Computed values

crystal  symmetry  case  functional  remark  result
orthorhombic Li2 O3 Si1  Cmc21, no. 36  neutral Si-site vacancy (VSi), 36-atom simulation cell, with respect to the elemental phases  DFT (LDA)  doubtful: it includes the strain energy of another functional's geometry  defect formation energy 11.97 eV
orthorhombic C2 Co2 Cr3 Fe1 Y2  Fmmm, no. 69  -  PET-OMat-S (machine-learned potential)  not the ground state  transverse speed of sound in a polycrystal 3.228 km/s; elastic Debye temperature 457.1 K
Al1 Rh2 Ta1  -  (110) surface slab, ~10 Å thick, outermost Al replaced by Sn  N12  -  work function 4.12 eV
tetragonal Mg2 Pb1 Zr1  P4/mmm, no. 123  -  DFT-HSE06  -  volume 21.9 Å³/atom
orthorhombic Ga3 Ge1 La3  Imm2, no. 44  neutral Ge-site vacancy (VGe), 35-atom simulation cell, with respect to the elemental phases  DFT-HSE06  doubtful: it includes the strain energy of another functional's geometry  defect formation energy 2.63 eV
rhombohedral Cl1 F2 K1  R-3m, no. 166  -  SCAN+rVV10  -  mean electron mass 1.17 m_e
tetragonal As1 Ga4 N2 Sb1  P-4m2, no. 115  Te replacing Sb (TeSb), 1-in-4 replacement  DFT-PBEsol  doubtful  density of states within about 0.4 eV of the Fermi level 0.202 states/eV per atom
rhombohedral Cs3 P1 S3  R3m, no. 160  -  SCAN+rVV10  -  calculated band gap 2.78 eV
Mo5RuPtAl  Pmm2  neutral H interstitial, 32-atom cell  r²SCAN+D3(BJ)-ATM  -  density of states within about 0.4 eV of the Fermi level 0.574 states/eV per atom
monoclinic Co2 Mn3 Ni5 Pt2  Pm, no. 6  -  DFT-r2SCAN  -  density of states within about 0.4 eV of the Fermi level 0.613 states/eV per atom; spin polarisation near the Fermi level -39.78 %; largest spin moment on one atom 3.784 μB
tetragonal O4 Si1 U1  I41/a, no. 88  -  LDA (VWN)  doubtful  density of states within about 0.4 eV of the Fermi level 0.987 states/eV per atom; spin polarisation near the Fermi level 97.96 %
rhombohedral Ag1 Ba1 Zn2  R-3m, no. 166  neutral N interstitial (N(i)), 32-atom simulation cell, with respect to the elemental phases  DFT-r2SCAN  -  defect formation energy -0.49 eV